[r2SCAN, from the Fermi surface] Ag3Au3In [Ama2]: mean plasma frequency = 6.67 eV
[r2SCAN, from the Fermi surface] Ba2BiCdO6 [I4/m, No. 87]: mean plasma frequency = 2.52 eV
[r2SCAN, from the Fermi surface] C2TaTi [P6_3/mmc, No. 194]: mean plasma frequency = 4.09 eV
[r2SCAN, from the Fermi surface] AuO3V [Pm-3m, No. 221]: mean plasma frequency = 1.43 eV